{"compound": "rhombohedral intermetallic Ti2ZrMo2", "space_group": "R-3m, No. 166", "method": "r2SCAN", "ΔH_f [eV atom⁻¹]": -0.06}